Computed values

the gas-phase oxidative addition MoHCp(CO)2 + CH4 → MoH2(CH3)Cp(CO)2 was studied in r2SCAN-D4//ωB97X-D3(BJ) (remark: the same calculation in ωB97M-V missed its lab check on activation energies), where its enthalpy barrier at 298 K with respect to the free reactants on the singlet potential energy surface equals -0.9 kJ/mol.
Within r2SCAN+rVV10, a ferroelectric o-phase (Pca21) ZrO<sub>2</sub> (001) layer between two grounded Mo (110) contacts (8 cation planes thick, bcc Mo strained to fit the film, abrupt single-domain model, polarization counted from cubic fluorite, with 1/2 O removed and 1/2 N added for each outermost cation at its top interface, polarized away from the top interface, planes counted from the interface that the polarization points away from) (remark: not checked against measurements) is found to have an avg. cation Bader charge, cation plane no. 1 of 2.45 e, an avg. cation Bader charge, cation plane no. 2 of 2.68 e, an avg. cation Bader charge, cation plane no. 3 of 2.68 e, an avg. cation Bader charge, cation plane no. 4 of 2.68 e, an avg. cation Bader charge, cation plane no. 5 of 2.68 e and an avg. cation Bader charge, cation plane no. 6 of 2.68 e.
BaTiO<sub>3</sub> (perovskite, 8 f.u. cell, 4 Sr in place of Ba, 4 Zr in place of Ti) (SG P1, 1 SQS cell, unstressed, pc axes a ≤ b ≤ c) was studied in PBEsol on r2SCAN+rVV10 geometries (remark: not checked against measurements), where its average BEC of Ba along a equals 2.69 e, its avg. Ba Born effective charge (BEC, bb component) equals 2.73 e, its mean Z*<sub>cc</sub>(Ba) equals 2.77 e, its average BEC of Sr along a equals 2.56 e, its avg. Sr Born effective charge (BEC, bb component) equals 2.62 e and its mean Z*<sub>cc</sub>(Sr) equals 2.56 e.
The nitrogen-germanium pair (N<sub>i</sub>–Ge<sub>Ga</sub>) in wurtzite GaN (total magnetic moment 2 μB for q = +2 and 1 μB for q = +1) was studied in HISS (remark: the pair isn't bound at some charges), where its ΔQ (+2/+1) equals 1.59 amu^½ Å and its maximum displacement of any atom between the q = +2 and q = +1 geometries equals 0.10 Å.
Within ωB97X-D3(BJ), gaseous Ti(CH3)Cp2I is found to have an electric dipole magnitude of 4.71 D.
Within HSE06 on r2SCAN+rVV10 geometries, Zn/Sn co-substituted wurtzite GaN with cation-site fractions of 4.17% Zn and 4.17% Sn (unstressed, one Ga<sub>44</sub>Zn<sub>2</sub>Sn<sub>2</sub>N<sub>48</sub> SQS, +P to −P along the lowest unconstrained path located, 48 f.u. switched) is found to have a computed band gap (at the transition state) of 2.8 eV.
Within HSE06//r2SCAN+rVV10, rearranged OH-terminated amorphous InGaZnO<sub>4</sub> after adsorption of 5.2 HCl/nm² (surface area of 1.16 nm² per cell) (remark: a rebuilt layer, which a real surface needn't reach; one patch of a glass that a learned potential made) is found to have a valence band maximum of the slab's upper half relative to vacuum of -8.18 eV and a conduction band edge of the slab's upper half on the absolute (vacuum) scale of -3.72 eV.
Within DFT-HSE06, Zn interstitial near the amorphous Al<sub>2</sub>O<sub>3</sub>/amorphous InGaZn<sub>4</sub>O<sub>7</sub> interface (6.9 Å into the amorphous InGaZn4O7 from interface 2, bonded to 4 O at charge +2) (remark: one site in one model; shallow levels aren't counted; includes a wider rearrangement of the stack; the defect moves or rebonds away from this site) is found to have a charge state stable throughout the band gap of amorphous InGaZn<sub>4</sub>O<sub>7</sub> of 2 e.
2H-phase WSe<sub>2</sub> (P63/mmc) with 6.25% substitution of F for Se (dopant density 2.0×10²¹ cm⁻³) (bulk, supercell with neutral dopants, fixed undoped r2SCAN+rVV10 lattice, Wyckoff site symmetry m, spin-orbit coupling omitted) was studied in TASK on r2SCAN+rVV10 geometries (remark: not checked against measurements; another form is close in energy, and other methods may prefer it; one dopant per cell can't show mixed charge states), where its number of delocalized host-band carriers per dopant atom equals 0.00.
Within ωB97M-V/SMD//B3LYP-D4 with 12 explicit outer waters, the aqueous equilibrium [Ce(H2O)8]³⁺ + NO2⁻ ⇌ [Ce(NO2)(H2O)7]²⁺ + H2O (ligand, in any protonation state: nitrite) (remark: this method missed its lab check; the method's mean absolute error on like measurements is 2.5 log units) is found to have a lg K for complex formation at 25 °C of 4.4 and a standard Gibbs energy of reaction (Δ<sub>r</sub>G°) at 25 °C of -25.3 kJ/mol.
The phosphorus–vacancy pair (V<sub>Ge</sub>–P<sub>Ge</sub>) in diamond-cubic Ge (space group Fd-3m, cubic) (at the measured lattice, charge 0, spin 1/2, about Cs symmetry, nucleus: Ge with 3 Ge at 2.47 to 2.56 Å, 3.51 Å from the atom with the most spin, mean of 2 alike) was studied in DFT-HSE06 (remark: probably depends on the cell's size; sensitive to the k-mesh; the isotropic part lacks core polarization), where its smallest-magnitude principal value of the ⁷³Ge hyperfine tensor equals -30.2 MHz, its ⁷³Ge hyperfine principal value A<sub>2</sub> (ordered by magnitude) equals -31.2 MHz and its ⁷³Ge principal hyperfine coupling constant (largest in magnitude) equals -35.8 MHz.
Within RPBE//rev-vdW-DF2, CH<sub>3</sub>CH<sub>2</sub>I* → C<sub>2</sub>H<sub>5</sub>* + I* on Mo(110) precovered with 4.5 N(CH<sub>3</sub>)<sub>2</sub>/nm² (in-plane cell area 1.12 nm²) (remark: the program warned about an electronic state; the layer rearranges into a higher form than its reference, and a lower one may exist; the barrier may be too low, as DFT didn't follow the whole path; the reactant is unbound in this method, so this means little) is found to have an E<sub>a</sub> from the adsorbed reactant of 0.07 eV.
Within r2SCAN+rVV10, a C atom (in C2H5; bonded to 3 H and C) of the adsorbed product of the step ZnEt2 → ZnEt* + Et* on clean (110)-oriented InP surface (surface concentration Γ = 0.68 nm⁻²) (remark: the product may have lower forms) is found to have a d<sub>min</sub>(C–H) of 1.09 Å, a maximum bond distance r<sub>max</sub>(C–H) of 1.10 Å, a d_C-C of 1.52 Å and a vertical position with respect to the top non-H surface atom prior to adsorption of 2.2 Å.
Within DFT-r2SCAN, H interstitial near the amorphous La<sub>2</sub>O<sub>3</sub>/amorphous SiO<sub>2</sub> interface (interface 1, 1.6 Å into a-La<sub>2</sub>O<sub>3</sub>, bonds to 1 La + 1 O (q = +1) and to 3 La (q = -1), Fermi energy at the top of the a-La<sub>2</sub>O<sub>3</sub> valence band, relative to H<sub>2</sub> molecules) (remark: one site in one model; not converged with the cell's size; its depth differs with its charge; not checked against measurements) is found to have a formation energy of the defect with charge q = -1 of 2.93 eV.
Within PBEsol on r2SCAN geometries, one impact of a neutral 50 eV Ar atom on SiO<sub>2</sub> α-quartz (0001) with 9.7 geminal Si–OH per nm², following replacement of 9.7 OH per nm² with Cl (incident along the surface normal, aim point 0.1 Å from the topmost Si, trajectory 1.31 Å from Cl (1.5 Å above the top) and 0.10 Å from a top Si, T = 0 K, at peak force on the projectile) (remark: not checked against measurements; one trajectory, not a mean) is found to have a system potential energy measured from that of the unperturbed target and the free projectile of 16.85 eV.
An O atom (neighbours Ga at 1.82 Å (which has 5 O), Zn at 1.91 Å (4 O), Zn at 1.93 Å (5 O)) in amorphous InGaZnO_x (In/Ga/Zn molar ratio 3/2/1) (quenched structure 4, no defects) was studied in LAK ΔSCF on r2SCAN geometries (remark: not checked against measurements; a learned potential made the glass), where its ΔE<sub>B</sub>(O 1s) with respect to the pristine-film O average equals -0.12 eV.
Within r2SCAN+rVV10, the reaction GaCl3* + CO(g) → GaCl3(CO)* at a top Ga atom (originally bonded to 3 O) on unmodified β-Ga<sub>2</sub>O<sub>3</sub>(010) surface (surface area of 1.37 nm² per cell) (remark: not checked against measurements; a state may be metastable; the surface is metastable, as it has a lower form) is found to have a ΔE of ligand uptake of 0.17 eV.
vacant O site in amorphous Sn–Zn oxide (Sn:Zn = 2:1) (over 12 sampled electron-trap-capable sites, E<sub>C</sub> − E<sub>F</sub> = 0 eV) was studied in HISS (remark: a learned potential made the glass; not checked against measurements), where its proportion of sites with equilibrium charge state +2 equals 58 % and its proportion of sites with equilibrium charge state 0 equals 42 %.
Within DFT-r2SCAN, scandium incorporated on the silicon sublattice in cobalt silicide CoSi<sub>2</sub> (space group Fm-3m, cubic) is found to have a q<sub>Bader</sub>(Sc) of 1.46 e, a μ(Sc) of 0 μ_B, a relaxation volume of 10.1 Å^3, a d<sub>min</sub>(Sc-Co) of 2.41 Å and a d<sub>min</sub>(Sc-Si) of 2.73 Å.
The vacancy-zirconium pair (V<sub>O</sub>–Zr<sub>Hf</sub>) in hafnium oxide HfO<sub>2</sub> (space group Pca2<sub>1</sub>, orthorhombic) (charge -1, spin 1/2, on the O site with 4 Hf at a mean 2.18 Å, about C1 symmetry, nucleus: Hf with 6 O at 2.08 to 2.20 Å, 3.33 Å from the atom with the most spin) was studied in DFT-HSE06 (remark: hardly checked against measurements for such a metal; the electron may be partly the host's own; the orbital term is left out, and may be large; the isotropic part lacks core polarization), where its smallest-magnitude principal value of the ¹⁷⁷Hf hyperfine tensor equals -15.7 MHz, its ¹⁷⁷Hf principal hyperfine coupling constant (middle by magnitude) equals -24.6 MHz and its largest-magnitude principal value of the ¹⁷⁷Hf hyperfine tensor equals -27.9 MHz.
Within r2SCAN on an unrelaxed geometry taken from a crystal, gaseous Cr(C9H21OSi)4 (C9H21OSi has SMILES CC(C)(C)[Si](C)([O-])C(C)(C)C) (from the crystal, s.g. C2/c, 2 f.u./primitive cell, disorder removed (ordered model)) is found to have a S = 0 − S = 1 energy difference of 153 kJ/mol and a S = 2 − S = 1 energy difference of 312 kJ/mol.
Within DFT-HSE06, the zirconium-fluorine pair (Zr<sub>Y</sub>–F<sub>O</sub>) in bixbyite Y<sub>2</sub>O<sub>3</sub> (charge -1, spin 1/2, on the Y site with 6 O at a mean 2.28 Å, about C1 symmetry, nucleus: Zr with 5 O at 2.07 to 2.44 Å, part of the defect, 3.94 Å from the atom with the most spin) (remark: hardly checked against measurements for such a metal; the isotropic part is numerically unsure by about 3 MHz; the isotropic part lacks core polarization) is found to have a ⁹¹Zr principal hyperfine coupling constant of smallest magnitude of -0.12 MHz, an A(⁹¹Zr) principal value (middle in magnitude) of -0.38 MHz and a largest-magnitude principal value of the ⁹¹Zr hyperfine tensor of -0.82 MHz.
An H atom (of a hydroxyl; nearest O at 0.971 and 2.60 Å; its O has Ga at 1.93 Å (which has 4 O), Zn at 2.09 Å (4 O)) at interstitial H (charge +1; as a hydroxyl; nearest metals Ga at 2.5 Å, Zn at 2.6 Å, In at 3.0 Å, Zn at 3.0 Å and Zn at 3.1 Å) in amorphous InGaZnO_x (In/Ga/Zn molar ratio 1/3/6) was studied in LAK on r2SCAN geometries (remark: such values missed their lab check, which had only other elements; a learned potential made the glass), where its ²H quadrupolar coupling constant (C_Q) equals 0.288 MHz and its asymmetry parameter η of the electric field gradient tensor equals 0.04.
Within G0W0@ωB97X-D3(BJ)//ωB97X-D3(BJ), gaseous SeCl(OEt) (name: chloro(ethoxo)selenium) is found to have a vertical ionization energy from occupied level 7 (counted from the HOMO, degenerate levels as one) of 14.2 eV, a vertical ionization energy from occupied level 8 (counted from the HOMO, degenerate levels as one) of 15.0 eV and a vertical ionization energy from occupied level 9 (counted from the HOMO, degenerate levels as one) of 16.7 eV.
Within ωB97M-V/SMD//B3LYP-D4 with no outer waters, the aqueous conversion of [VO(C3H2O4)(H2O)3] (distorted octahedral, doublet, ligand bound by 2 carboxyl O) to [VO(C3H2O4)(H2O)2] (square pyramidal, doublet, ligand bound by 2 carboxyl O) (balanced by liquid water; ligand, in any protonation state: malonate) (remark: not checked against measurements) is found to have a standard Gibbs energy change (ΔG°, 25 °C) of 2.8 kJ/mol.
Within DFT-r2SCAN, chlorine in an interstitial position in Au (space group Fm-3m, cubic) (ground-state configuration, Cl adjacent to 4 Au, Cl<sub>2</sub> gas as the Cl reservoir) (remark: not checked against measurements; the small cell strains the interstitial, raising its energy) is found to have an energy of solution ΔE<sub>sol</sub> (ZPE not included) of 2.98 eV and an E<sub>sol</sub> (with ZPE) of 3.01 eV.
Cleavage on the (0001) plane of Os (space group P63/mmc) (cut between atomic planes 2.16 Å apart) was studied in PBEsol on rescaled r2SCAN geometries (remark: not checked against measurements), where its relaxed work of separation W<sub>sep</sub> in the 1×1 surface cell (both surfaces combined) equals 6.80 J/m², its unrelaxed work of separation (both surfaces combined) equals 7.00 J/m² and its maximum traction under rigid separation (estimated at the r2SCAN peak-traction opening) equals 50.6 GPa.
The reaction Si-O + NH3 → Si-NH2 + H-O of one molecule with one Si-O bond in Hf<sub>2</sub>Si<sub>2</sub>O<sub>5</sub>N<sub>2</sub> glass (at a representative 1.59 Å Si–O bond, attacked Si coordinated by 4 O, leaving O by 1 Si and 1 Hf, Si–O–Hf angle 129°) was studied in r2SCAN+rVV10 (remark: this method missed its lab check on reaction energies; a learned potential made the glass; other bonds change too; the search is unsure in glasses with a metal), where its reaction free energy (25 °C, 1 bar of each gas) equals 1.28 eV, its reaction free energy (400 °C, 1 bar of each gas) equals 1.96 eV and its reaction free energy (900 °C, 1 bar of each gas) equals 2.82 eV.
Within HSE06 on r2SCAN geometries, an O atom (bonded to 3 Ga; 3.50 Å from the defect) at interstitial H (charge -1; as a hydroxyl; nearest metals Ga at 2.4 Å, Ga at 2.5 Å, Ga at 2.9 Å, Ga at 3.0 Å and Ga at 3.2 Å) in amorphous Ga-Zn oxide (Ga:Zn = 5:1) (remark: such values missed their lab check; a learned potential made the glass; metals trap two of the electrons; includes a lasting rearrangement of the glass) is found to have an electric quadrupole coupling constant C_Q of the O-17 nucleus of 6.53 MHz.
Within DFT-r2SCAN, an In atom (bonded to 4 O and 1 H; to 5 O without the defect; 2.12 Å from the defect) at an O vacancy holding one H (charge +1; as H on metal; the missing O was bonded to 2 In and 2 Ga; nearest metals Ga at 1.9 Å, In at 2.1 Å, In at 2.3 Å, Ga at 2.5 Å and Ga at 3.7 Å) in non-crystalline In-Ga oxide of metal composition In:Ga = 1:2 (remark: such values missed their lab check, which had only other elements; a learned potential made the glass; the structure isn't a minimum in HSE06) is found to have a C_Q (e²qQ/h) of ¹¹⁵In of 280 MHz and an asymmetry parameter η of the electric field gradient tensor of 0.25.
a single Zn adatom at a B step (with a triangular microfacet) of Ag(111) was studied in transition-state theory on PBEsol with r2SCAN+rVV10's prefactor (remark: the same calculation in r2SCAN+rVV10 missed its lab check on barriers), where its k<sub>hop</sub>,down per path (T = 25 °C) equals 1.1e+09 s⁻¹, its k<sub>hop</sub>,down per path (T = 100 °C) equals 5.1e+09 s⁻¹, its k<sub>hop</sub>,down per path (T = 250 °C) equals 2.8e+10 s⁻¹ and its k<sub>hop</sub>,down per path (T = 400 °C) equals 7.4e+10 s⁻¹.
Within ωB97X-D3(BJ), Ir(hfac)(CO)<sub>2</sub> + HI → IrH(hfac)I(CO)<sub>2</sub> (gas phase, oxidative addition) (hfac: hexafluoroacetylacetonate) (remark: the path may end in a higher isomer of the product) is found to have an Ir Hirshfeld charge (product) of 0.22 e.